First-principles data

formula  theory  remark  Allen-Feldman thermal conductivity at 300 K [W/(m·K)]  thermal diffusivity a (T = 300 K) [mm²/s]
Al0.67Si0.33O1.665 glass  r2SCAN+rVV10  a learned potential made the glass; this method failed its lab check; its conductivities tend to be low  1.16  0.531
In0.1Si0.13As0.06S0.71 glass  r2SCAN+rVV10  a learned potential made the glass; this method failed its lab check; its conductivities tend to be low  0.177  0.131
amorphous Al51Si39K10 oxide  r2SCAN+rVV10  a learned potential made the glass; this method failed its lab check; its conductivities tend to be low  0.912  0.476
SiAlOxNy glass (Si:Al = 71:29, O:N = 29:71)  r2SCAN+rVV10  a learned potential made the glass; this method failed its lab check; its conductivities tend to be low  1.34  0.629
Ti0.3Nb0.26Ta0.24Hf0.2O2.25 glass  r2SCAN+rVV10  a learned potential made the glass; this method failed its lab check; its conductivities tend to be low  0.790  0.341
Ge0.28Se0.2S0.52 glass  r2SCAN+rVV10  a learned potential made the glass; this method failed its lab check; its conductivities tend to be low  0.173  0.134
amorphous Sb32Ge25Ga13S30  r2SCAN+rVV10  a learned potential made the glass; this method failed its lab check; its conductivities tend to be low  0.190  0.128
amorphous Si90N10 at 2.528 g/cm³  r2SCAN+rVV10  a learned potential made the glass; this method failed its lab check; its conductivities tend to be low  0.759  0.419
Si0.58Al0.33Ca0.09O1.745 glass  r2SCAN+rVV10  a learned potential made the glass; this method failed its lab check; its conductivities tend to be low  0.947  0.499
SiCaOxNy glass (Si:Ca = 76:24, O:N = 48:52)  r2SCAN+rVV10  a learned potential made the glass; this method failed its lab check; its conductivities tend to be low  1.02  0.501
Si0.91C0.09 glass (density 2.411 g/cm³)  r2SCAN+rVV10  a learned potential made the glass; this method failed its lab check; its conductivities tend to be low  0.740  0.421
Sb0.16Te0.34Se0.5 glass  r2SCAN+rVV10  a learned potential made the glass; this method failed its lab check; its conductivities tend to be low  0.144  0.116
amorphous Al70Sr30 oxide  r2SCAN+rVV10  a learned potential made the glass; this method failed its lab check; its conductivities tend to be low  0.908  0.419
amorphous Si76Zr15Al9 oxide  r2SCAN+rVV10  a learned potential made the glass; the cells have voids; this method failed its lab check; its conductivities tend to be low  0.784  0.445
Si0.56B0.25Ge0.1Li0.09O1.74 glass  r2SCAN+rVV10  a learned potential made the glass; this method failed its lab check; its conductivities tend to be low  0.762  0.439
Hf0.78Si0.22O2 glass  r2SCAN+rVV10  a learned potential made the glass; this method failed its lab check; its conductivities tend to be low  0.704  0.301
amorphous Sn47In44W9 oxide  r2SCAN+rVV10  a learned potential made the glass; this method failed its lab check; its conductivities tend to be low  0.746  0.310
amorphous Ge23Si6Se71  r2SCAN+rVV10  a learned potential made the glass; this method failed its lab check; its conductivities tend to be low  0.137  0.110
Ge0.23Te0.44Se0.33 glass  r2SCAN+rVV10  a learned potential made the glass; this method failed its lab check; its conductivities tend to be low  0.125  0.105
amorphous Sn60Zn40 oxide  r2SCAN+rVV10  a learned potential made the glass; this method failed its lab check; its conductivities tend to be low  0.839  0.324
Al0.62Si0.38O1.69 glass  r2SCAN+rVV10  a learned potential made the glass; this method failed its lab check; its conductivities tend to be low  1.11  0.530
Sb0.45Se0.55 glass  r2SCAN+rVV10  a learned potential made the glass; this method failed its lab check; its conductivities tend to be low  0.173  0.134
amorphous Al60Hf40 oxide  r2SCAN+rVV10  a learned potential made the glass; this method failed its lab check; its conductivities tend to be low  0.970  0.384
Si0.57C0.31N0.12 glass (density 2.736 g/cm³)  r2SCAN+rVV10  a learned potential made the glass; this method failed its lab check; its conductivities tend to be low  1.11  0.554
Sn0.51Zn0.22W0.2Ga0.07O1.945 glass  r2SCAN+rVV10  a learned potential made the glass; this method failed its lab check; its conductivities tend to be low  0.695  0.291
Al0.35Ti0.07Te0.58O1.825 glass  r2SCAN+rVV10  a learned potential made the glass; this method failed its lab check; its conductivities tend to be low  0.568  0.269
Sn0.69Ga0.31O1.845 glass  r2SCAN+rVV10  a learned potential made the glass; this method failed its lab check; its conductivities tend to be low  0.841  0.338
In0.07As0.23S0.7 glass  r2SCAN+rVV10  a learned potential made the glass; this method failed its lab check; its conductivities tend to be low  0.177  0.126
Ti0.68Zr0.32O2 glass  r2SCAN+rVV10  a learned potential made the glass; this method failed its lab check; its conductivities tend to be low  1.10  0.425
Se0.6Sb0.4 glass  r2SCAN+rVV10  a learned potential made the glass; this method failed its lab check; its conductivities tend to be low  0.181  0.139
amorphous Sb12Ge11As6Te71  r2SCAN+rVV10  a learned potential made the glass; this method failed its lab check; its conductivities tend to be low  0.148  0.126
Ge0.34Si0.35Te0.31 glass  r2SCAN+rVV10  a learned potential made the glass; this method failed its lab check; its conductivities tend to be low  0.195  0.141